Calculated properties

Compound & Case & Method & Remark & Binding energy relative to the free atom (positive = bound) [eV] \\
\hline
single Rh adatom on one-layer WS$_{2}$ & without surface reaction & rev-vdW-DF2 & the same calculation in r2SCAN+rVV10 missed its lab check & 2.99 \\
a single Ir adatom on Mo(110) & unreacted with the surface & r2SCAN+rVV10 & this method missed its lab check & 7.42 \\